Simulation summary

When the (010) surface of Mn5SiO12 (Cmmm) is calculated with r2SCAN+U, the work function is 7.51 eV.
When MoY₂O₇ (Immm) is calculated with r2SCAN+rVV10, the crystallographic density D_x is 5.09 g cm⁻³, the formation energy with respect to competing phases is 343 meV atom⁻¹ and the E_coh is 6.06 eV per atom.
When Li₈AsCl₅ (P6̄m2) is calculated with r2SCAN+rVV10, the bulk elastic modulus is 30 GPa.
When Tc₄Re₅Ge (Amm2) is calculated with DFT (r2SCAN), the net magnetic moment μ is 0.00 Bohr magnetons per atom.
When Nb₅Se₄ (I4/m) is calculated with r2SCAN+rVV10, the formation energy per atom is -0.82 eV per atom.
We ran r2SCAN+rVV10 on troilite (ferrous sulfide) and found that its net magnetic moment μ is 0.00 Bohr magnetons per atom.
When Co₃Fe (P4/mmm) is calculated with DFT (r2SCAN), the magnetization μ_0M (r2SCAN) is 2.23 T, the magnetocrystalline anisotropy field from self-consistent r2SCAN calculations is -0.8 T, the theoretical limit of the maximum energy product (self-consistent r2SCAN) is 0 kJ/m³ and the magnetic hardness parameter κ (self-consistent r2SCAN) is 0.00.
When α-PbO2-type GeO2 (Pbcn) is calculated with DFT (r2SCAN), the rigidity modulus is 148 GPa and the E is 375 GPa. As measured, GeO2 (amorphous, vitreous) has a Young's modulus of 45 GPa (77 K). As measured, GeO2 (tetragonal, P42/mnm) has a shear modulus of 150 GPa.